Calculated properties

Task: estimate the r2SCAN ΔSCF on r2SCAN+rVV10 geometries result for a surface Hf atom (bonded to 6 O; 0.7 Å below the adsorbate-free surface's top heavy atom) beside intact adsorbed Mo(CO)6 on bare monoclinic HfO2(001) (coverage 0.95 per nm²) (remark: its lab check passed, but had no case like this; the surface is metastable, as it has a lower form; its calibration, in a metal, may not carry over; a bond of the surface opens; less sure for a transition metal in a compound).
Answer: Hf 4f7/2 BE (vs. E_vac of the adsorbate-free surface, one-point calibration to experiment) 21.64 eV